crystal & case & functional & remark & infrared band strength per cell for out-of-plane polarisation [km/mol] \\
\hline
SiO2(101) (α-cristobalite, 4.9 single silanols/nm²) & band of the symmetric Mo-Cl stretch of Cl bonded to Mo (one mode per cell) at the reacting site after the step O-H* + MoCl5 → O-MoCl4* + HCl, computational cell 1.6 nm² in area & DFT-PBEsol & not checked against measurements; the product may have lower forms; less sure, as it couples to atoms that were held & 21 \\